Computed values

r2SCAN+rVV10 run on monoclinic C₂HAgN₄O₂ (P2₁/c) finished: stiffness matrix element C46 = -3.1 GPa